DFT results

Calculations on Li2SrAsH (100) in Cmcm, orthorhombic (film thickness 6.3 Å) with SG4 yield an ionization potential of 3.83 eV.

Calculations on Cd3ZnHgSeTe4 in Pm, monoclinic with PBEsol+D3(BJ) (remark: doubtful: it includes the strain energy of another functional's geometry) yield an energy of mixing from Cd3Hg2SeTe4 and Cd3Zn2SeTe4 in the R3m structure of -1.279 meV/atom.